Computed values

Crystal & Space group & Case & Theory & Result \\
\hline
DyFe4Sb12 & Im-3 & - & PBE & a 9.166 Å \\
WC-type VC & - & - & PBE & net magnetic moment μ 0.29 μB per atom \\
monoclinic Cu$_2$CdHfO$_4$ & C2/m, No. 12 & - & MACE-MPA-0 (machine-learned potential) & G$_{VRH}$ 27.51 GPa; Hill-averaged Young's modulus 75.68 GPa; ν$_{VRH}$ 0.375; longitudinal wave speed c$_L$ in a polycrystal 4.513 km/s; polycrystalline transverse sound velocity 2.016 km/s; elastic-constant Debye temperature T$_D$ 275.9 K \\
rhombohedral Li$_2$TaNbO$_6$ & R-3, No. 148 & -0.75% [1-100] uniaxial strain & PBE & V/N 10.8 Å³/atom \\